compound & space group & case & functional & result \\
\hline
CeTi2Sn2Sb & P4mm & on the lattice of CeTi2Ge2Sb & GGA-PBE & net magnetization 0.1 Bohr magnetons per atom \\
2H-MoTe$_2$ & - & +4.5% (0001) biaxial strain & LDA & frequency of the lowest Γ-point optical mode (negative values denote imaginary frequencies) 26.27 cm^-1 \\
TlPI$_4$ & Cmmm & - & revPBE+D3(BJ) & frequency of the lowest Γ-point optical mode (negative values denote imaginary frequencies) -101.2 cm^-1 \\
zincblende SiC & - & [110] axis strained uniaxially by +1.5% & GFN1-xTB (tight binding) & frequency of the lowest Γ-point optical mode (negative values denote imaginary frequencies) 669.2 cm^-1 \\